Computed values

optB88-vdW//rev-vdW-DF2 predicts that cyclo[CCCHCHCH]* on Ru(10-11) (remark: the same calculation in rev-vdW-DF2 missed its lab check) has a formation energy (against CH4(g) and H2(g)) of 4.67 eV.